First-principles data

Task: estimate the r2SCAN result for Al₂GaScO₆ [Cm, no. 8].
Answer: conduction-band effective mass 0.41 mₑ

Q: What does SevenNet-l3i5+D3(BJ) (machine-learned potential) give for NaBiTi2O6 [P4mm]?
A: The softest optical mode frequency at q = 0 (negative if unstable) is 74.45 cm^-1.

Q: What does PBE+D3(BJ) give for AuSbAsBr [R3m, no. 160]?
A: The N(E) within ~0.2 eV of EF is 0.629 states/eV per atom and the mean magnitude of the group velocity on the Fermi surface is 5.281 10⁵ m/s.

Task: estimate the MS2 result for Ni₃Co₂Si₁₀ [Immm, no. 71] (sheared by +1.5% between the [100] and [001] axes).
Answer: theoretical bandgap 0.00 eV

Q: What does MACE-MPA-0 (machine-learned potential) give for ordered CsSnCl₁.₅Br₁.₅ [P4̄m2, no. 115]?
A: The softest optical mode frequency at q = 0 (negative if unstable) is -92.44 cm^-1.

Task: estimate the PBE result for TaNb₄C₂N₃ [P6̄m2, no. 187].
Answer: calculated density 9.188 g/cm³, mean distance to the closest neighbouring atom 2.229 Å, lattice parameter along the a axis 2.998 Å, lattice parameter c 14.37 Å and average distance from the Ta site to its 6 nearest neighbors 2.271 Å

Task: estimate the PBE result for ordered RuP₀.₅As₀.₅ [Pmc2₁, no. 26].
Answer: d_max from Ru to its first coordination shell 2.580 Å

Q: What does PBE give for NaLaVO4 [I4mm] (spins ferromagnetic)?
A: The highest spin moment of any atom is 0.710 Bohr magnetons.

Q: What does GLLB-SC give for Al4AsSb3 [Cm] (-1.5% biaxial strain in the (010) plane)?
A: The mh* (harmonic average over directions) is 0.244 mₑ.

Experiment gives TiBaO3 (Pm-3m) a band gap of 3.41 eV (thermal gap from high-temperature equilibrium conductivity (above 600 C), conductivity minimum vs PO2).
Task: estimate the LDA result for cubic perovskite TiBaO₃.
Answer: theoretical lowest direct bandgap 1.799 eV

Task: estimate the PET-OMAD-S (machine-learned potential) result for Cu₂ScPS₂ [I4/mmm, no. 139] (ε_[100] = -3%, uniaxial).
Answer: ΔE vs. the undeformed cell 4.854 meV per atom and applied uniaxial stress (σ > 0 for tension) -2.886 GPa

Task: estimate the PBE+D3(BJ) result for SnNiH₃ [Cmcm, no. 63].
Answer: formation enthalpy 0.12 eV/atom

Q: What does SevenNet-l3i5 (machine-learned potential) give for TiNbSr₂O₆ [P4/mmm, no. 123] ((001) biaxial strain, ε = -0.5%)?
A: The V/N is 12.9 Å³/atom.

Task: estimate the r2SCAN result for Mg₁₀GeBi [C2, no. 5] ((001) biaxial strain, ε = +1.6%).
Answer: N(E) within ~0.4 eV of EF 0.413 states/eV per atom

Q: What does PBE give for SnPbSe₂ [P4/mmm, no. 123] (remark: doubtful)?
A: The modulus of rigidity (Hill average) is 28.31 GPa, the Hill-averaged Young's modulus is 70.94 GPa, the C11 is 83.54 GPa, the C12 is 47.70 GPa, the C13 is 11.83 GPa and the C33 is 121.1 GPa.

Q: What does GFN1-xTB (tight binding) give for AlB₃N₂P₂ [R3m, no. 160] (under 3 GPa) (remark: doubtful: the gap is so narrow that the bands may be inverted)?
A: The conduction-band effective mass is 0.28 mₑ.

Q: What does PET-OMat-S (machine-learned potential) give for Sn2Ge3Si3 [Cm]?
A: The formation enthalpy is 0.12 eV/atom.

Task: estimate the PBE result for InYN₂ [P4/mmm, no. 123].
Answer: V/N 14.0 Å³/atom

Experiment gives unstrained Se (hexagonal, P3121) a band gap of 1.74 eV (300 K, direct).
Q: What does PBE+D3(BJ) give for Se [P3₁21, no. 152] (ε_[0001] = +0.5%, uniaxial)?
A: The theoretical bandgap is 0.42 eV.

Task: estimate the GLLB-SC result for Mo4S3Se2Te3 [Pm] (+3% biaxial strain in the (001) plane) (remark: doubtful).
Answer: conduction-band effective mass 0.63 mₑ

Task: estimate the PBE result for YAl4BN6 [P3m1] (at 12 GPa).
Answer: mh* (harmonic average over directions) 1.019 mₑ

Q: What does PET-OMat-S (machine-learned potential) give for MoHfSe₅ [I4mm, no. 107]?
A: The V/N is 40.8 Å³/atom.

Q: What does PBE give for ordered Ge₁.₅Si₁.₅N₄ [R3, no. 146] (remark: doubtful: it includes the strain energy of another functional's geometry)?
A: The formation enthalpy is -0.41 eV/atom.

When ZnO (P63mc) is measured, the Debye temperature is 416 K.
Q: What does LDA give for wurtzite ZnO [P63mc]?
A: The Debye temperature derived from elastic moduli is 390.2 K.

Measurements on Sn (phase not stated) find a density of 7.3 g/cm³ (293 K, higher of two allotrope values).
Task: estimate the r2SCAN result for Sn [P63/mmc].
Answer: calculated density 5.578 g/cm³, mean distance to the closest neighbouring atom 2.838 Å, lattice parameter along the a axis 4.634 Å, lattice parameter c 15.20 Å and average distance from the Sn site to its 4 nearest neighbors 2.842 Å

Task: estimate the PBEsol result for CuAgLiSe₂ [C2/m, no. 12].
Answer: formation enthalpy -0.20 eV/atom

Task: estimate the GLLB-SC result for ordered Cd₀.₅Zn₀.₅S [P3m1, no. 156] (ε_biax = +4.5% in the (0001) plane, all other strains zero).
Answer: mh* (harmonic average over directions) 0.455 mₑ

Q: What does MACE-MPA-0 (machine-learned potential) give for Pb₆S₅Te [P3m1, no. 156]?
A: The softest optical mode frequency at q = 0 (negative if unstable) is 16.49 cm^-1.

Q: What does PET-OMat-S (machine-learned potential) give for Li2SrNb2O7 [I4/mmm] (-1% biaxial strain in the (001) plane)?
A: The ΔE vs. the undeformed cell is 2.454 meV per atom and the average in-plane stress (tensile positive) is -3.204 GPa.

Q: What does PBE give for AlCoLa₂O₆ [P4/mmm, no. 123] (remark: doubtful)?
A: The net magnetization is 0.11 μ_B/atom.

Measurements on Fe (Im-3m) find a shear modulus of 81.4 GPa (polycrystal, 293 K, soft), a Young's modulus of 207 GPa (ingot iron) and a C11 of 242 GPa (bcc α).
Q: What does PBE give for bcc Fe [Im3̄m, no. 229]?
A: The N(E) within ~0.2 eV of EF is 0.968 states/eV per atom, the mean magnitude of the group velocity on the Fermi surface is 3.972 10⁵ m/s, the spin polarisation near the Fermi level is 45.84 %, the modulus of rigidity (Hill average) is 81.27 GPa, the Hill-averaged Young's modulus is 212.7 GPa and the C11 is 268.5 GPa.

Task: estimate the PW91 result for α-BiLi.
Answer: V/N 24.1 Å³/atom